First-principles data

a free-standing (111) film of 5 cation layers cut from polar orthorhombic (Pca21) Hf0.5Zr0.5O2, polar axis c, Hf and Zr in alternate planes, with 4 HF taken up on each face per 45 Å² cell by r2SCAN+rVV10 (remark: not checked against measurements; includes the effect of the field from its faces' net charge) -> excess stress per face along the cell's 7.14 Å edge (positive if tensile) -0.91 N/m, magnitude of the shear excess stress per face along the cell's 7.14 Å edge 0.10 N/m